| Formula | Case | Theory | Remark | Result |
|---|---|---|---|---|
| the gas-phase ligand exchange Ti(N(CH3)2)3Cp + AlCl3 → Ti(N(CH3)2)2CpCl + Al(N(CH3)2)Cl2 | - | ωB97X-D3(BJ) | - | ΔS‡ (298 K, 1 bar, singlet path, vs. separated reactants) -224.8 J/(mol K); zero-point energy correction to the activation enthalpy from separated reactants (singlet pathway) 11.5 kJ mol⁻¹ |
| gas-phase reaction Hf(MeCp)2(CH3)2 + Si(O)(OSiH3)2 → Hf(OSi(OSiH3)2(cyclo[C(CH3)CHCHCHCH]))(MeCp)(CH3)2 | second reactant: a molecular model of a silanone, which is an Si=O; surface modeled: silica | ωB97X-D3(BJ) | - | ΔS‡ (298 K, 1 bar, singlet path, vs. separated reactants) -243.8 J/(mol K); zero-point energy correction to the activation enthalpy from separated reactants (singlet pathway) 12.4 kJ mol⁻¹ |
| protonolysis reaction AlCl2F(g) + HCl(g) → AlCl3(g) + HF(g) | - | ωB97X-D3(BJ) | - | ΔS‡ (298 K, 1 bar, singlet path, vs. separated reactants) -145.3 J/(mol K); zero-point energy correction to the activation enthalpy from separated reactants (singlet pathway) 1.1 kJ mol⁻¹ |
| protonolysis reaction Ta(CH3)Cl2I2(g) + HI(g) → TaCl2I3(g) + CH4(g) | - | ωB97X-D3(BJ) | - | ΔS‡ (298 K, 1 bar, singlet path, vs. separated reactants) -170.4 J/(mol K); zero-point energy correction to the activation enthalpy from separated reactants (singlet pathway) 3.3 kJ mol⁻¹ |
| GeH4 + Al(C2H5)3 → GeH3CH2CH3 + AlH(C2H5)2 (gas-phase ligand exchange) | - | ωB97X-D3(BJ) | - | ΔS‡ (298 K, 1 bar, singlet path, vs. separated reactants) -172.1 J/(mol K); zero-point energy correction to the activation enthalpy from separated reactants (singlet pathway) 12.3 kJ mol⁻¹ |
| the gas-phase ligand exchange GeH4 + AlI3 → GeH3I + AlHI2 | - | ωB97X-D3(BJ) | - | ΔS‡ (298 K, 1 bar, singlet path, vs. separated reactants) -137.4 J/(mol K); zero-point energy correction to the activation enthalpy from separated reactants (singlet pathway) 4.3 kJ mol⁻¹ |
| protonolysis reaction SiClF2CH3(g) + HF(g) → SiClF3(g) + CH4(g) | - | ωB97X-D3(BJ) | - | ΔS‡ (298 K, 1 bar, singlet path, vs. separated reactants) -150.1 J/(mol K); zero-point energy correction to the activation enthalpy from separated reactants (singlet pathway) -0.4 kJ mol⁻¹ |
| the gas-phase protolysis Nb(NH2)F4 + NH3 → Nb(NH2)2F3 + HF | - | ωB97X-D3(BJ) | - | ΔS‡ (298 K, 1 bar, singlet path, vs. separated reactants) -143.0 J/(mol K); zero-point energy correction to the activation enthalpy from separated reactants (singlet pathway) 3.1 kJ mol⁻¹ |
| Hf(N(CH3)2)3(SiH3) + SiH3N(CH3)2 product channel of the gas-phase Hf(N(CH3)2)4 + Si2H6 reaction | - | ωB97X-D3(BJ) | - | ΔS‡ (298 K, 1 bar, singlet path, vs. separated reactants) -224.6 J/(mol K); zero-point energy correction to the activation enthalpy from separated reactants (singlet pathway) 17.3 kJ mol⁻¹ |
| the gas-phase protolysis Al(C2H5)F2 + HF → AlF3 + C2H6 | - | ωB97X-D3(BJ) | - | ΔS‡ (298 K, 1 bar, singlet path, vs. separated reactants) -144.3 J/(mol K); zero-point energy correction to the activation enthalpy from separated reactants (singlet pathway) 1.8 kJ mol⁻¹ |
| protonolysis reaction GeCl4(g) + CH3C(O)OH(g) → GeCl3OC(CH3)(O)(g) + HCl(g) | - | ωB97X-D3(BJ) | - | ΔS‡ (298 K, 1 bar, singlet path, vs. separated reactants) -164.9 J/(mol K); zero-point energy correction to the activation enthalpy from separated reactants (singlet pathway) -10.4 kJ mol⁻¹ |
| protonolysis reaction TaBr2I3(g) + HI(g) → TaBrI4(g) + HBr(g) | - | ωB97X-D3(BJ) | - | ΔS‡ (298 K, 1 bar, singlet path, vs. separated reactants) -148.0 J/(mol K); zero-point energy correction to the activation enthalpy from separated reactants (singlet pathway) -3.5 kJ mol⁻¹ |
| the gas-phase abstraction Cu(hfac)(cod) + H → Cu(cyclo[CH2CH2CHCHCH2CHCHCH])(hfac) + H2 | cod: 1,5-cyclooctadiene, hfac: hexafluoroacetylacetonate | ωB97X-D3(BJ) | - | entropy of the doublet transition state relative to the separated reactants at 298 K and 1 bar -94.6 J/(mol K); vibrational zero-point component of Δ‡H on the doublet PES referenced to the separated reactants -6.9 kJ mol⁻¹ |
| the gas-phase abstraction SiCl(CH3)3 + CH3 → Si(CH3)3 + CH3Cl | - | ωB97X-D3(BJ) | - | entropy of the doublet transition state relative to the separated reactants at 298 K and 1 bar -117.1 J/(mol K); vibrational zero-point component of Δ‡H on the doublet PES referenced to the separated reactants 11.5 kJ mol⁻¹ |
| gas-phase oxygen transfer Ir(C2H4)(acac) + N2O → IrO(C2H4)(acac) + N2 | acac: acetylacetonate | ωB97X-D3(BJ) | spin-contaminated | ΔS‡ (298 K, 1 bar, singlet path, vs. separated reactants) -151.8 J/(mol K); zero-point energy correction to the activation enthalpy from separated reactants (singlet pathway) -3.8 kJ mol⁻¹ |
| the gas-phase reaction AlH2(iPr-amd) → AlH2(CH3) + CH3CH(CH3)NCNCH(CH3)CH3 | iPr-amd: N,N'-diisopropylacetamidinate | PBE0-D3(BJ) | the same calculation in ωB97M-V missed its lab check on main-group barriers; the saddle lies below the separated products; a bond opens before this saddle, over an unknown barrier | entropy change on activation at 298 K and 1 bar, one step 10 J/(mol K) |